Simulation summary

GGA-PBEsol predicts that the band of the rock of CH3 bonded to N (mixed with the antisymmetric N-C stretch of CH3 bonded to N; the 3rd highest in wavenumber of 3 such; 6 modes per cell) at the reacting site after the step O-H* + HfCp(NMe2)3 → O-Hf(NMe2)3* + CpH on α-cristobalite SiO2(101) with 4.9 single silanols per nm² (1.6 nm² cell) (remark: such values missed their lab check in r2SCAN+rVV10; the product may have lower forms) has an intensity-weighted average harmonic wavenumber of 1030 cm-1.
rev-vdW-DF2 predicts that the band of the O-H stretch of hydrogen-bonded OH bonded to Al, Ga and In (one mode per cell) at the reacting site after the step O-H* + O-AlMe2* → (O)2AlMe* + CH4 (earlier: AlMe3 monomer binds at O-H and loses Me as CH4) on amorphous InGaZnO4 with 6.9 OH per nm² (1.2 nm² cell) (remark: such values missed their lab check in r2SCAN+rVV10; one small patch, and a learned potential made the glass; the product may have lower forms) has a harmonic normal-mode frequency of 2960 cm-1.